Calculated properties

Task: estimate the AM05 result for Ni₄AgCuBi₂ (space group Pm, monoclinic) (constrained to the Ni₄AgCuSn₂ lattice).
Answer: density of states within about 0.2 eV of the Fermi level 0.656 states/eV per atom